Computed values

formula & case & method & remark & core-level W 4f7/2 binding energy (from the Fermi level, calibrated to one measured line) [eV] & core-level W 4f7/2 binding-energy shift (relative to the substrate's own line) [eV] \\
\hline
pristine tungsten (110) substrate & surface W atom (bonded to 10 W, and to F of the adsorbate; level with the adsorbate-free surface's top heavy atom; one of 5 alike) beside reacted SF6 (split into FS (on W) and 5 × F (on W)), coverage 0.88 per nm² & PBEsol ΔSCF on r2SCAN+rVV10 geometries & its lab check passed, but had no case like this; other products may be lower & 31.36 & -0.03 \\